Simulation summary

Calculations on the Wulff shape of brookite (Pbca) TiO2 (long axis a, with water at a chemical potential of -1.0 eV from a free molecule's energy at 0 K, built from the faces (001), (010), (100), (111), (210)) with r2SCAN+rVV10 (remark: not checked against measurements) yield a (210) facet area fraction of 40 %, a (111) facet area fraction of 50 %, a (001) facet area fraction of 6 %, a (010) facet area fraction of 4 % and a (100) facet area fraction of 0.0 %.